crystal & system & theory & remark & net Mo gain per ALD cycle at a substrate temperature of 200 °C [atoms/nm²] & net Mo gain per ALD cycle at a substrate temperature of 300 °C [atoms/nm²] & net Mo gain per ALD cycle at a substrate temperature of 400 °C [atoms/nm²] \\
\hline
MoCl$_5$/SiH$_4$ thermal ALD process for Mo on Mo(321) & doses: 10 Pa for 2 s then 100 Pa for 10 s, with 5 s purges & a mean-field microkinetic model on optB88-vdW//rev-vdW-DF2 (worse than guessing on published processes) & this model missed its lab check; every site acts as a step edge in the model; some by-products' volatility is assumed; self-limited growth & 0.65 & 4.8 & 5.8 \\